DFT results

Crystal  Case  Functional  Shortest d(V–H) [angstrom]  Shortest d(V–O) [angstrom]
gaseous VH(OEt)3⁺  triplet, rearranged, cation of: triethoxohydridovanadium  ωB97X-D3(BJ)  2.687  1.715